Simulation summary

r2SCAN+rVV10 predicts that I4/mcm W₂B (001) deposited on P6₃/mmc PtSn (101̄0) has a separation work of 3.09 J m-2, a shortest interfacial contact distance of 2.58 Å and a contact potential difference Φ(W₂B) − Φ(PtSn) of 0.677 eV.
r2SCAN+D4 predicts that Bi₂SeS₂ [No. 62] has a volume per atom of 26.9 Å³ per atom.
r2SCAN+rVV10 predicts that Im3̄m Na (110) deposited on Fd3̄m ScNi₂ (111), lattice match 2 has a separation work of 1.45 J m-2, a shortest interfacial contact distance of 2.66 Å and a contact potential difference Φ(Na) − Φ(ScNi₂) of -1.85 eV.
r2SCAN+rVV10 gives the Td-WTe₂/ML antimonene contact an unrelaxed work of adhesion of 0.224 J m-2, a vertical distance between the monolayer and the surface of 3.54 Å, a contact work function of 4.72 eV and a change in vacuum level upon adsorption of the 2D material of 0.0426 eV.
r2SCAN gives Y₃AlO₆ [No. 36] a crystallographic density Dx of 4.96 g cm⁻³, an energy relative to competing phases of 15 meV/atom and an energy of cohesion of 7.04 eV/atom.
HSE06 predicts that In2AlN3 [Cmc21] has a HSE06 minimum same-k energy spacing from the lowest conduction band to the next near the conduction band minimum (up to 5 eV) of 2.72 eV.
r2SCAN+rVV10 predicts that Fm3̄m NaH (100) deposited on P3₂21 SiO₂ (101̄1), lattice match 2 has a shortest interfacial contact distance of 1.49 Å.
r2SCAN+rVV10 with HSE06 band edges predicts that Fm3̄m Cu (100) on F4̄3m ZnS (100) (remark: this method failed a lab check: a barrier's change between two metals on one substrate) has a Schottky barrier to the conduction band of 1.95 eV and a Schottky barrier to the valence band of 1.46 eV. In experiments on Cu on ZnS, the Schottky barrier for electrons is 1.75 eV (300 K).
r2SCAN+rVV10 gives P2₁/m ZrTe₃ (101̄) deposited on Fd3̄m ZnAl₂O₄ (110), lattice match 4 (remark: this method failed a lab check: work of separation) a separation work of 0.687 J m-2.
r2SCAN+rVV10 with HSE06 band edges gives Cmcm AgCuS (010) on a Fd3̄m C (100) substrate a hole barrier from AgCuS into C of 0.467 eV and an electron barrier from C into AgCuS of -3.71 eV.
r2SCAN gives La3BiO6 [R-3] a rigidity modulus of 41 GPa and an elastic modulus of 110 GPa.
r2SCAN+rVV10 with HSE06 band edges gives P63/mmc LiO(10-12) on F-43m HfPdSn(110) a hole barrier from LiO into HfPdSn of -1.63 eV and an electron barrier from HfPdSn into LiO of 2.15 eV.